PBEsol ΔSCF on HSE06 geometries predicts that an O atom (bonded to 3 Si at 1.69 to 1.75 Å; 4.0 Å from the defect's centre; 0.4 Å into the amorphous SiO2 from the interface) at an O vacancy (charge +2; 2.7 Å into the amorphous SiO2 from the interface) in a stack of SiO2 on Si3N4 (remark: atoms' shifts narrowly missed their lab check; one small model of the interface) has a core-level O 1s binding-energy shift (relative to the mean line inside the amorphous SiO2 without the defect) of 2.73 eV, an initial-state part of the O 1s shift (relative to the mean line inside the amorphous SiO2 without the defect) of 3.13 eV and a final-state (screening) part of the O 1s shift (relative to the mean line inside the amorphous SiO2 without the defect) of -0.40 eV.
RPBE//rev-vdW-DF2 gives CHNH2 on the Ru/Si-terminated CsCl-type RuSi(110) surface (remark: the same calculation in rev-vdW-DF2 missed its lab check) a formation energy (against CH4(g), NH3(g) and H2(g)) of 1.87 eV.
RPBE//rev-vdW-DF2 predicts that the reaction RuF* → Ru* + F* on Ru(0001) precovered with 9.8 NH per nm² (surface cell area 1.02 nm²) (remark: the layer rearranges into a higher form than its reference, and a lower one may exist; the barrier may be too high, as the path starts above the reactants' lowest state) has a reverse activation barrier from the separately adsorbed products of 0.77 eV.
rev-vdW-DF2 predicts that CH3 adsorbed on Al-terminated θ-CuAl2(001) precovered with 2.2 acac per nm² (1.83 nm² cell, acac: acetylacetonate) (remark: this method missed its lab check on clean surfaces; the surface itself rearranges; the layer rearranges into a higher form than its reference, and a lower one may exist; the layer has a lower arrangement that the search missed; the clean surface's cell may differ in width) has a change in adsorption energy from the clean surface (positive if weaker) of 0.09 eV.
RPA@PBEsol//r2SCAN+rVV10 predicts that the reaction Cl(surface) + HF(g) → F(surface) + HCl(g) on Si(100)-(2×1):Cl (one Cl on each dimer atom) with 0.8 Cl per nm² replaced by F (1.18 nm² surface cell) (remark: r2SCAN+rVV10 missed its lab check on metals) has a mean reaction energy (from zero up to this coverage) of -0.14 eV.
r2SCAN-D4//ωB97X-D3(BJ) gives gaseous AsF4 (name: arsenic tetrafluoride) (remark: not checked against measurements) a vertical ionization energy of 11.56 eV, an adiabatic ionization energy of 9.62 eV, a vertical electron affinity of 2.95 eV, an adiabatic electron affinity of 4.19 eV and an anion vertical detachment energy of 4.95 eV.
CCSD(T)//ωB97X-D3(BJ) predicts that the gas-phase dissociative electron attachment e⁻ + AlH2(tBu) → AlH(tBu) + H⁻ (remark: not checked against measurements) has a thermochemical threshold energy at 0 K of 2.85 eV.
HSE06 hybrid DFT gives O-vacancy defect near the interface of an amorphous HfO2 film on amorphous In3GaZn2O8 (2.5 Å deep in the a-In3GaZn2O8 layer measured from interface 1, bonded to 3 In and 1 Zn) (remark: one site in one model) a net spin moment (charge state +1) of 1 μB, a shortest distance across the vacancy, Zn-In (charge state +1) of 2.94 Å and a largest Hirshfeld spin of one atom, on In (charge state +1) of 0.26 μB.
scalar-relativistic ωB97M-V predicts that an isolated pair of neutral N and Cr atoms (lowest electronic state found, relative to the separate atoms) (remark: not checked against measurements) has an interaction energy (1.4 Å apart) of -2.727 eV.
r2SCAN + Landauer transport predicts that the (111)-oriented fcc Rh/fcc Ir bimetallic interface (mean of 3 small samples, listed from the bottom up, strained by up to 0.6%, close-packed rows parallel, with about 25% of the atoms exchanged at random between the two interfacial planes) (remark: this method missed its lab check on sharp joins of pure metals; the mixing is imposed, and needn't be stable; it has moments that may be an artifact) has a specific resistance of 0.0718 fΩ m².
r2SCAN+rVV10 predicts that monoclinic (P21/c) ZrO2 with Al on 6.25% of the cation sites, Ge on 3.12% of the cation sites and compensating vacancies on 1.56% of the O sites (stress-free, one quasi-random Zr29Al2GeO63 cell) has a mean Bader charge of Al of 2.59 e, a mean Bader charge of Zr of 2.68 e, a mean Bader charge of Ge of 2.54 e and a mean Bader charge of O of -1.36 e.
r2SCAN meta-GGA predicts that a freestanding 0.67-nm-thick (110)-oriented thin film of Rh (Fm-3m) (5 atomic planes, ordered array of 9.8 O adatoms per nm² on the upper surface) (remark: magnetic here, unlike the bulk, perhaps spuriously) has a relaxed interlayer spacing (layers 1 and 2 from the top) of 1.298 Å, a relaxed interlayer spacing (layers 2 and 3 from the top) of 1.416 Å and a relaxed interlayer spacing (layers 3 and 4 from the top) of 1.295 Å.
DFT-LDA gives the rutile polymorph of TiO2 ((001) film clamped to the lattice of WO2, space group I-4, the ideal rutile cell's axes a ≤ b, single domain at 0 K and fixed strain) (remark: the same calculation in r2SCAN+rVV10 missed its lab check; undoped rutile TiO2 comes out much too soft) a permittivity between fields of ±1 MV/cm (normal to the film) of 72.2, a polarization induced by 1 MV/cm (normal to the film) of 6.31 μC/cm² and an energy density stored at 1 MV/cm (normal to the film) of 3.14 J/cm³.
ωB97M-V without VV10//ωB97X-D3(BJ) gives gaseous AlMeBr2 (name: dibromo(methyl)aluminium) a dipole moment of 1.92 D.
r2SCAN with half a core hole predicts that an O atom (neighbours In at 2.00 Å (which has 5 O), In at 2.07 Å (5 O), In at 2.10 Å (6 O)) in amorphous indium-gallium oxide (3:1 In:Ga) (pristine, quenched model 2, 1 eV broadening, energies calibrated against the measured ZnO peak) (remark: not checked against measurements; a learned potential made the glass) has a peak cross-section of the O K-edge absorption (1st of 2 peaks) of 1.02 Mb and a peak cross-section of the O K-edge absorption (2nd of 2 peaks) of 1.09 Mb.
ωB97M-V/SMD//B3LYP-D4 predicts that H2SO4-assisted hydrolysis of the Si–O bond in Si(OSiH3)2(CH3)-OSiH3 (a low-k organosilicate cluster model) in aqueous solution (extra explicit H2O: 3, etchant: 1 mol/L, preassociated, mechanism: associative) (remark: this method missed its lab check; in ωB97M-V/SMD it lies below a neighboring minimum, so is no barrier from that side) has a Gibbs energy of the first transition state relative to the separated reactants (Si-O forms and 2 H transfers, 25 °C) of 81.7 kJ/mol.
binary-encounter-Bethe (BEB) theory on Hartree-Fock orbitals with an ωB97M-V threshold gives gaseous Rh(NH2)(OAc)2 (name: bis(acetato)(amido)rhodium) (remark: not checked against measurements; its ionization threshold is unsure; Hartree-Fock's electronic state may differ from DFT's) a peak total electron-impact ionization cross section of 20.7 Å² and an electron energy at the peak of the ionization cross section of 90 eV.
DD-RSH-CAM predicts that W substituting for Zr (W_Zr) in ZrHfO4 (Cmmm) (remark: this charge state isn't settled) has a distance from the W atom to its nearest neighbour, O (charge -1) of 2.13 Å, a displacement of the W atom from the lattice site (charge -1) of 0.00 Å, a distance from the W atom to its nearest neighbour, O (charge -2) of 2.10 Å and a displacement of the W atom from the lattice site (charge -2) of 0.11 Å.
harmonic transition-state theory on optB88-vdW//rev-vdW-DF2 gives WCl5(a) + Si(a) → WCl4(a) + SiCl(a) on tetragonal WSi2(112) (Si-terminated) (remark: the same calculation in rev-vdW-DF2 missed its lab check on barriers; a lower path, on which other bonds change too, may exist; a reactant or product has no intact minimum) a log10 of the forward rate constant in s⁻¹ (200 °C, per site at unit coverages) of 2.2, a log10 of the forward rate constant in s⁻¹ (300 °C, per site at unit coverages) of 4.0 and a log10 of the forward rate constant in s⁻¹ (400 °C, per site at unit coverages) of 5.3.
ωB97X-D3(BJ) predicts that gaseous InBr2I (name: dibromoiodoindium) has a In-Br distance (center to ligand) of 2.424 Å, a In-I distance of 2.584 Å, a Br-In-Br angle of 118 degrees and a Br-In-I angle of 121 degrees.
RPBE//rev-vdW-DF2 gives the reaction CH2CH* → CH2* + CH* on Al-terminated Al3Ti(110) (remark: not checked against measurements) a reaction energy (each species adsorbed separately) of -0.02 eV.
RPBE predicts that interstitial P in Ag (Fm-3m) (remark: not checked against measurements) has a formation energy relative to that of P's most stable site of 0.90 eV.
optB88-vdW//r2SCAN+rVV10 predicts that methylsilane adsorbed on dried a-SiO2 substrate with strained Si exposed at the surface and free OH at 1.4 groups/nm² (1.45 nm² supercell) (remark: not checked against measurements; one patch of a glass that a learned potential made; the slab has a lower form) has a molecular adsorption energy (negative if bound) of -0.55 eV.
LAK on r2SCAN geometries predicts that a Zn atom (bonded to 4 O at 1.92 to 2.01 Å) in amorphous phase of In-Ga-Zn-O with 2:1:1 cation stoichiometry (quenched, defect-free, sample ID 3) (remark: such values missed their lab check; a learned potential made the glass) has a quadrupole coupling C_Q of ⁶⁷Zn of 27.0 MHz.